DFT-HSE06 predicts that tetragonal LaNiAs2 (P4/nmm) (+2% equibiaxial strain in (001)) has a N(E) within ~0.2 eV of E_F of 0.379 states/eV per atom, a strain energy of 7.928 meV atom⁻¹ and a mean in-plane stress (negative in compression) of 3.051 GPa.
evGW@r²SCAN gives triclinic Sc2Si4O11 (P-1) (+1.6% [100] uniaxial strain) a theoretical min. direct gap of 8.283 eV.
TASK gives tetragonal Ni5AlSe2 (I4/mmm) (+2.25% equibiaxial strain in (001)) a R(589 nm) of 56.12 %, a refractive index at 589 nm of 2.611, a k (589 nm) of 3.281, a refractive index at 193 nm of 1.843 and a k (193 nm) of 1.399.
DD-r²SCANH gives rhombohedral LuGaF6 (R-3) a theoretical band gap of 12.5 eV.
r²SCAN+rVV10 gives Ti2Nb3Ni5 (P4/mmm) an atomic volume of 14 Å^3/atom.
N12 predicts that Mg4ZnS4Se (P1) has a directionally averaged hole effective mass (harmonic mean) of 0.674 m0.
PET-OMat-S (machine-learned potential) gives rhombohedral K2TaBiSe6 (R3) (remark: doubtful: the cells may differ in a second way, such as a distortion that only some of them made, so their differences needn't come from the stated change) an atomic volume of 31 Å^3/atom.
HSE03 predicts that monoclinic Pd7Sn3 (C2/m) has a theoretical band gap of 0.0 eV.
SCAN predicts that monoclinic Lu2TiNbO7 (Cm) has a largest on-site spin moment of 0.462 μ_B.
DD-RSH-CAM gives C5H10F6N2O4S2 (P21/c) a theoretical band gap of 11.0 eV.
DFT-r2SCAN gives orthorhombic AgAuIn4 (Ama2) an atomic volume of 23 Å^3/atom.
MGGAC predicts that orthorhombic CS2 (carbon disulfide) (Pnma) has a theoretical min. direct gap of 3.986 eV.